Computed values

Se₂Sn (Fd3̄m, cubic) was studied in r2SCAN+D3(BJ), where its optical transition energy (median) equals 4.777 eV and its energy difference ΔE with respect to the octahedral 1T phase equals 5.63 meV atom⁻¹.